Calculated properties

Q: What does derived from HSE06, and from the study of self-trapping (r2SCAN+rVV10, with the carrier's self-interaction removed) give for Cl5Cs3ISc (C2/c)?
A: The computed bandgap minus the depth of the self-trapped hole (STH) level is 2.29 eV.

Task: estimate the derived from HSE06, and from the study of self-trapping (r2SCAN, with the carrier's self-interaction removed) result for scheelite-type AgO4Re.
Answer: computed bandgap minus the depth of the self-trapped hole (STH) level 2.81 eV

Task: estimate the derived from HSE06, and from the study of self-trapping (r2SCAN+rVV10, with the carrier's self-interaction removed) result for Cs3Sc2I9 (P63/mmc).
Answer: computed bandgap minus the depth of the self-trapped hole (STH) level 1.67 eV